DFT (r2SCAN) predicts that Au1 Hf1 (Pmma) has a near-Fermi-level density of states (DOS, window half-width ≈ 0.2 eV) of 0.968 states/eV per atom, an avg. Fermi velocity v<sub>F</sub> of 3.609 10⁵ m/s, a free-carrier plasma energy averaged over all directions of 4.755 eV and a directionally averaged resistivity–mean free path product of 9.933 10⁻¹⁶ Ω m².